Simulation summary

Formula & Case & Method & Remark & Result \\
\hline
zinc-blende GeSi & Hf substitutional on Si (Hf_Si) & r2SCAN & - & QTAIM charge of the Hf atom with the defect in the +1 charge state 1.58 e; QTAIM charge of the Hf atom with the defect in the 0 charge state 1.52 e \\
fluorite CaF2 & Hf substitutional on Ca (Hf_Ca) & r2SCAN & - & QTAIM charge of the Hf atom with the defect in the +2 charge state 2.97 e; QTAIM charge of the Hf atom with the defect in the +1 charge state 2.37 e; QTAIM charge of the Hf atom with the defect in the 0 charge state 1.78 e; QTAIM charge of the Hf atom with the defect in the -1 charge state 1.23 e; QTAIM charge of the Hf atom with the defect in the -2 charge state 0.64 e \\
(100) surface of HfF4 with one extra HfF4 unit & added Hf atom (originally bonded to 6 F) carrying 1 hfac (the surface has 1 F fewer), 1.52 nm² supercell & r2SCAN+rVV10 & - & Bader charge on Hf 2.87 e; Σq_Bader over the ligands -0.61 e; Δz of the Hf atom (positive outward) 0.38 angstrom; minimum Hf-surface bond length 2.05 angstrom; number of bonds anchoring the hafnium atom to the surface that remain 3 \\
amorphous HfO2 film surface carrying 6.7 fluorine atoms per nm² & top Hf atom (originally bonded to 5 F and 1 O) carrying 4 acac (the surface has 4 F fewer), 1.19 nm² supercell & r2SCAN+rVV10 & a state may be metastable; crowded by its periodic images; one patch of a glass that a learned potential made; the surface is metastable, as it has a lower form & Bader charge on Hf 2.79 e; Σq_Bader over the ligands -2.88 e; Δz of the Hf atom (positive outward) 0.14 angstrom; minimum Hf-surface bond length 1.96 angstrom; number of bonds anchoring the hafnium atom to the surface that remain 3 \\
Y3Al5O12 garnet & Hf substitutional on Y (Hf_Y) & r2SCAN & - & QTAIM charge of the Hf atom with the defect in the +1 charge state 2.76 e \\
amorphous HfF4 (a-HfF4) & top Hf atom (originally bonded to 6 F) carrying 1 Me2amd (the surface has 1 F fewer; Me2amd = N,N'-dimethylacetamidinate), 1.39 nm² supercell & r2SCAN+rVV10 & one site of one small amorphous model & Bader charge on Hf 2.79 e; Σq_Bader over the ligands -0.45 e; Δz of the Hf atom (positive outward) 0.09 angstrom; minimum Hf-surface bond length 2.11 angstrom; number of bonds anchoring the hafnium atom to the surface that remain 4 \\
clean (-111)-oriented slab of monoclinic HfO2 & top Hf atom (originally bonded to 6 O) carrying 1 acac (the surface has 1 H on its O atoms), 1.31 nm² supercell & r2SCAN+rVV10 & - & Bader charge on Hf 2.78 e; Σq_Bader over the ligands -0.71 e; Δz of the Hf atom (positive outward) 0.11 angstrom; minimum Hf-surface bond length 2.11 angstrom; number of bonds anchoring the hafnium atom to the surface that remain 6 \\
amorphous HfOF2 (a-HfOF2) & top Hf atom (originally bonded to 6 F), 1.39 nm² supercell & r2SCAN+rVV10 & one site of one small amorphous model & Bader charge on Hf 2.90 e; minimum Hf-surface bond length 2.01 angstrom \\